Simulation summary

LiFeF3 (Cmc21) / PBE+U / formation energy: -2.83 eV per atom
TiNiAl2 (I4/mmm) / DFT (PBE) / density: 4.694 g/cm³ / mean distance to the nearest neighbour: 2.642 Å / lattice constant a: 4.318 Å / lattice constant c: 6.091 Å / mean distance from the Ni site to its 14 nearest neighbours: 2.817 Å
CoAg2Al2 (R-3m), AFM stacking of FM (11-20) layers / LAK / calculated band gap: 0.00 eV
TeSeO6 (Pmma) / PET-OMat-S (machine-learned potential) / volume: 13.8 Å³ per atom
YInAl2N4 (C2/m) / r2SCAN meta-GGA (remark: doubtful) / hole mass (harmonic mean over directions): 1.002 m_e
NbSiC2 (P3m1) / PET-OMat-S (machine-learned potential) / volume: 12.5 Å³ per atom
TiMoSi4 (F222), +4.5% strain applied along the [001] axis / WC / calculated band gap: 0.00 eV
AgAlGe (F-43m) / r2SCAN meta-GGA (remark: without LO-TO splitting) / highest zone-center phonon frequency: 226 cm⁻¹
ordered W0.25Mo0.75S2 (Pmm2), +1.6% (001) biaxial strain / PBE+D3(BJ) / longest distance from Mo to its first shell of neighbours: 2.411 Å / strain normal to the (001) plane: -0.435 %
CrSi2 (P6422), -1.2% strain applied along the [0001] axis / DFT (PBEsol) / mean electron effective mass: 0.81 electron masses [expt.: unstrained CrSi2 (C40, P6222): electron mass 7 m_e (density-of-states, approximate)]
ZrMoC2 (R-3m), -3.6% strain applied along the [0001] axis / optB88-vdW / volume: 11.4 Å³ per atom
TiTaAlC (P63mc) / DFT (PBE) / formation energy: -0.70 eV per atom